Simulation summary

Within r2SCAN, orthorhombic In₂Sn₅ (space group Immm) is found to have a states at Fermi level with spin-orbit coupling of 0.48 per eV per atom.
HfZrGe (space group P-62m) was studied in r2SCAN, where its states at Fermi level with spin-orbit coupling equals 0.43 per eV per atom.